Simulation summary

formula  symmetry  case  method  remark  result
Na2MgHfTe4(111) slab  P2/m  -  r2SCAN+rVV10  -  surface energy γ 0.35 J m⁻²
SrRhGa4(012) slab  Pmma  -  r²SCAN  -  work function φ 3.78 eV
YAgTe2  P-3m1  -  r2SCAN+rVV10  -  K_0 31 GPa
Ti2Fe4SnSi  P4/mmm  (112) surface  r²SCAN  -  work function φ 4.57 eV
WCo6Al  Fm-3m  -  r²SCAN  -  mean atomic volume 11.4 Å^3/atom
Ir3Pd13Sb16  P2/m  -  r²SCAN  -  mean atomic volume 20.4 Å^3/atom
Sr2TiGeO6  P4/mmm  -  HSE06  -  calculated E_g^dir 3.84 eV; calculated band-gap energy (incl. SOC) 3.32 eV
Ta2Nb2WRe3(111) slab  Pn-3m  -  r²SCAN  -  surface energy γ 3.53 J m⁻²
Sb4OS3Br4  P1  (101) surface  r²SCAN  -  surface energy γ 0.07 J m⁻²
Sc4GaTe3  P2/c  -  r²SCAN  -  magnetization M 0.00 μ_B/atom
Sr4Mg3  I4/mmm  -  r²SCAN  -  magnetization M 0.00 μ_B/atom
Cs2WO(O2)F4  Cmc21  -  HSE06  -  calculated E_g^dir 4.94 eV; calculated band-gap energy (incl. SOC) 4.89 eV
BaBeSi2S6  I4/mcm  -  HSE06  -  calculated E_g^dir 4.31 eV
Gd8Y4Al17Si3O45N3  P1  -  r²SCAN  the magnetic order is undecided  magnetization M 0.00 μ_B/atom
Cu3Au-type ScPt3  -  treated as non-magnetic  r²SCAN  -  density 16.63 g cm⁻³; cohesive energy 6.39 eV atom⁻¹; electronic DOS g(E_F) 0.733 per eV per atom
HgBeTe2  P-4m2  -  r2SCAN+rVV10  -  mean atomic volume 28.1 Å^3/atom